Computed values

| crystal | system | functional | remark | thermochemical threshold at 0 K [eV] |
|---|---|---|---|---|
| gas-phase dissociative ionization e⁻ + Hmmp → (CH3)2COH + CH2OMe⁺ + 2 e⁻ | parent molecule: 1-methoxy-2-methyl-2-propanol | r2SCAN-D4//ωB97X-D3(BJ) | - | 10.30 |
| reaction MoO2F2(g) + e⁻ → MoOF2⁺(g) + O⁻(g) + e⁻ | - | B2GP-PLYP-D3(BJ)//ωB97X-D3(BJ) | not checked against measurements | 14.66 |
| electron-impact cracking of SnOCl2 gas to SnCl2⁺ + O + 2e⁻ | - | CCSD(T)//ωB97X-D3(BJ) | not checked against measurements | 12.39 |
| gas-phase dissociative electron attachment e⁻ + Mg(NH2)(OiPr) → Mg(NH2)⁻ + OiPr | - | CCSD(T)//ωB97X-D3(BJ) | not checked against measurements | 3.22 |
| the gas-phase dissociative ionization e⁻ + Cu(vtms) → Cu + SiMe3(vinyl)⁺ + 2 e⁻ | vtms: vinyltrimethylsilane | r2SCAN-D4//ωB97X-D3(BJ) | not checked against measurements | 9.47 |
| the gas-phase ion-pair formation e⁻ + InH(OMe) → InH⁺ + OCH3⁻ + e⁻ | - | r2SCAN-D4//ωB97X-D3(BJ) | not checked against measurements | 8.36 |
| gas-phase ion-pair formation e⁻ + WOCl4(PMe3) → WCl4(PMe3)⁺ + O⁻ + e⁻ | - | B2GP-PLYP-D3(BJ)//ωB97X-D3(BJ) | not checked against measurements | 11.74 |
| dissociation of an isolated GeHF2 molecule into GeF2 and H⁻ upon capture of a free electron | - | r2SCAN-D4//ωB97X-D3(BJ) | not checked against measurements | 0.47 |